Calculated properties

HSE12s run on Fe6Ga2C [P4/mmm] finished: density of states within about 0.2 eV of the Fermi level = 0.316 states/eV per atom, spin polarisation near the Fermi level = -25.06 %, largest spin moment on one atom = 3.355 μB
DFT-HSE06 run on CsZn4P2As [P4/mmm], on the lattice of CsCd4P2As finished: density of states within about 0.2 eV of the Fermi level = 0.104 states/eV per atom
mBEEF run on tetragonal Mg6SiAl [No. 123] (remark: doubtful: the k-mesh, or the interpolation on it, may be too coarse) finished: density of states within about 0.2 eV of the Fermi level = 0.379 states/eV per atom
DFT-HSE06 run on tetragonal Zr5Hg [No. 123] finished: density of states within about 0.2 eV of the Fermi level = 1.014 states/eV per atom
PBEsol+SOC run on tetragonal YMn2Si2 [No. 139] finished: density of states within about 0.2 eV of the Fermi level = 0.538 states/eV per atom, largest spin moment on one atom = 1.784 μB, largest orbital moment on one atom, in size = 0.028 μB; vs experiment: ordered moment 2.4 μB (for Mn)
r²SCAN+SOC run on BaZnGa2Al [I-4m2], +2% uniaxial strain along [001] finished: density of states within about 0.2 eV of the Fermi level = 0.309 states/eV per atom, energy relative to the unstrained cell = 1.826 meV/atom, uniaxial stress, positive in tension = 1.262 GPa
HSE12s+SOC run on trigonal ZrNiZnAl [No. 164] finished: density of states within about 0.2 eV of the Fermi level = 0.374 states/eV per atom
WC run on Au2NiGa [P4/mmm] finished: density of states within about 0.2 eV of the Fermi level = 0.478 states/eV per atom, mean Fermi velocity = 5.048 10⁵ m/s
SG4 run on YCu2GeAs [I4mm] finished: density of states within about 0.2 eV of the Fermi level = 0.479 states/eV per atom
optB88-vdW run on monoclinic Y2Ni2CSi2 [No. 12], 1.5 GPa finished: density of states within about 0.2 eV of the Fermi level = 0.648 states/eV per atom
DFT-r2SCAN run on TaIr [Cmcm] finished: density of states within about 0.2 eV of the Fermi level = 0.532 states/eV per atom, mean Fermi velocity = 3.981 10⁵ m/s, Drude plasma energy (mean over directions) = 4.072 eV, resistivity times mean free path, ρλ (mean over directions) = 14.29 10⁻¹⁶ Ω m², energy relative to the P4/mmm structure = -3.30 meV/atom
DFT-PBEsol run on rhombohedral BaVO2 [No. 166] (remark: not the ground state) finished: density of states within about 0.2 eV of the Fermi level = 1.226 states/eV per atom, mean Fermi velocity = 1.232 10⁵ m/s, spin polarisation near the Fermi level = 81.48 %, largest spin moment on one atom = 1.845 μB
HISS+SOC run on rhombohedral Mg4RhPd2Au [No. 166] finished: density of states within about 0.2 eV of the Fermi level = 0.349 states/eV per atom
DFT-PBEsol run on tetragonal Ga3B2Bi5 [No. 119] finished: density of states within about 0.2 eV of the Fermi level = 0.152 states/eV per atom, shear modulus (Hill average) = 24.92 GPa, Young's modulus (Hill average) = 64.56 GPa, elastic constant C11 = 84.42 GPa, elastic constant C12 = 33.44 GPa, elastic constant C13 = 39.48 GPa
DFT-r2SCAN run on Cr2In [I4/mmm] finished: density of states within about 0.2 eV of the Fermi level = 0.773 states/eV per atom, mean Fermi velocity = 3.381 10⁵ m/s
DFT-r2SCAN run on monoclinic SnSi4Ge2C [No. 6], biaxially strained by +2% in the (001) plane, cell otherwise fixed finished: density of states within about 0.2 eV of the Fermi level = 0.098 states/eV per atom, energy relative to the unstrained cell = 10.09 meV/atom, mean in-plane stress, positive in tension = 3.964 GPa
WC run on rock-salt ScSe [Fm-3m] finished: density of states within about 0.2 eV of the Fermi level = 0.630 states/eV per atom, mean Fermi velocity = 6.372 10⁵ m/s
DFT-HSE06 run on monoclinic Ti2VGeSi5 [No. 5] finished: density of states within about 0.2 eV of the Fermi level = 0.259 states/eV per atom
LAK run on monoclinic CoGe2 [No. 12] finished: density of states within about 0.2 eV of the Fermi level = 0.441 states/eV per atom
DFT (LDA) run on monoclinic SnMoS4 [No. 8] finished: density of states within about 0.2 eV of the Fermi level = 0.373 states/eV per atom
PBEsol+SOC run on tetragonal LaRu2Si2B [No. 123], cell parameters taken from LaRu2Al2B finished: density of states within about 0.2 eV of the Fermi level = 0.488 states/eV per atom
DFT-r2SCAN run on TiPtAu2 [P4/mmm] (remark: doubtful: two programs disagree under PBEsol) finished: density of states within about 0.2 eV of the Fermi level = 1.055 states/eV per atom, largest spin moment on one atom = 1.213 μB, Drude plasma energy (in the basal plane) = 4.516 eV, Drude plasma energy (along c) = 3.532 eV, resistivity times mean free path, ρλ (mean over directions) = 11.39 10⁻¹⁶ Ω m², resistivity times mean free path, ρλ (in the basal plane) = 10.55 10⁻¹⁶ Ω m²
v2-sregTM run on hexagonal Li6InSn [No. 187] finished: density of states within about 0.2 eV of the Fermi level = 0.414 states/eV per atom
DFT (LDA) run on tetragonal ScMo2Si2 [No. 127], cell parameters taken from ScNb2Si2 finished: density of states within about 0.2 eV of the Fermi level = 0.700 states/eV per atom
DFT-HSE06 run on tetragonal ordered PtCd0.5Zn0.5 [No. 123] finished: density of states within about 0.2 eV of the Fermi level = 0.183 states/eV per atom, mean Fermi velocity = 13.71 10⁵ m/s
DFT-PBEsol run on Au2SiSe3 [Imm2] finished: density of states within about 0.2 eV of the Fermi level = 0.283 states/eV per atom
DFT-PBEsol run on tetragonal AgCu5 [No. 123], 20 GPa finished: density of states within about 0.2 eV of the Fermi level = 0.279 states/eV per atom
WC run on tetragonal Sr2Ag [No. 139], cell parameters taken from Ba2Ag (remark: doubtful) finished: density of states within about 0.2 eV of the Fermi level = 1.047 states/eV per atom
r²SCAN+rVV10 run on 1T-VSe2 [P-3m1], +2% uniaxial strain along [0001], other dimensions held finished: density of states within about 0.2 eV of the Fermi level = 0.518 states/eV per atom, mean Fermi velocity = 1.779 10⁵ m/s, spin polarisation near the Fermi level = 84.28 %, largest spin moment on one atom = 1.323 μB
TASK run on rhombohedral ordered CdSe0.25Te0.75 [No. 166] finished: density of states within about 0.2 eV of the Fermi level = 0.211 states/eV per atom
DFT-HSE06 run on tetragonal ScGeS [No. 129] finished: density of states within about 0.2 eV of the Fermi level = 0.258 states/eV per atom
DFT-r2SCAN run on rhombohedral ordered In0.2Ga0.8As0.4Sb0.6 [No. 160], -1.5% axial strain in the [0001] direction finished: density of states within about 0.2 eV of the Fermi level = 0.027 states/eV per atom, energy relative to the unstrained cell = 2.096 meV/atom, uniaxial stress, positive in tension = -1.620 GPa